At the r2SCAN+rVV10//rev-vdW-DF2 level, the reaction Ru(PF3)5(g) + 5/3 O3(g) → Ru(s) + 5 POF3(g) (remark: this method missed its lab check, putting depositions too far uphill) shows a ΔE_el for the reaction of -15.12 eV, a Gibbs free energy change at 200 °C for gaseous reactants and products each at 1 bar of -16.60 eV, a Gibbs free energy change at 300 °C for gaseous reactants and products each at 1 bar of -16.90 eV and a Gibbs free energy change at 400 °C for gaseous reactants and products each at 1 bar of -17.18 eV. According to RPBE//rev-vdW-DF2, the reaction 4 Zn(C2H5)2(g) + MoI4(g) → Mo(s) + 4 Zn(C2H5)I(g) + 4 C2H4(g) + 2 H2(g) (remark: this method missed its lab check, putting depositions too far uphill) has a ΔE_el for the reaction of -0.44 eV, a Gibbs free energy change at 200 °C for gaseous reactants and products each at 1 bar of -4.20 eV, a Gibbs free energy change at 300 °C for gaseous reactants and products each at 1 bar of -4.86 eV and a Gibbs free energy change at 400 °C for gaseous reactants and products each at 1 bar of -5.52 eV. At the r2SCAN+rVV10//rev-vdW-DF2 level, the reaction Rh(Me-amd)(CO)2(g) + 3 O2(g) → Rh(s) + 4 CO2(g) + 2 HCN(g) + 7/2 H2(g) (Me-amd: N,N'-dimethylacetamidinate) (remark: this method missed its lab check, putting depositions too far uphill) shows a ΔE_el for the reaction of -8.81 eV, a Gibbs free energy change at 200 °C for gaseous reactants and products each at 1 bar of -12.75 eV, a Gibbs free energy change at 300 °C for gaseous reactants and products each at 1 bar of -13.41 eV and a Gibbs free energy change at 400 °C for gaseous reactants and products each at 1 bar of -14.08 eV. At the RPBE//rev-vdW-DF2 level, the reaction Ir(EtCp)(CO)2(g) + 1/2 H2O2(g) → Ir(s) + cyclo[C(CHCH3)CHCHCHCH](g) + 2 CO(g) + H2O(g) (remark: this method missed its lab check, putting depositions too far uphill) shows a ΔE_el for the reaction of 0.55 eV, a Gibbs free energy change at 200 °C for gaseous reactants and products each at 1 bar of -1.45 eV, a Gibbs free energy change at 300 °C for gaseous reactants and products each at 1 bar of -1.82 eV and a Gibbs free energy change at 400 °C for gaseous reactants and products each at 1 bar of -2.20 eV.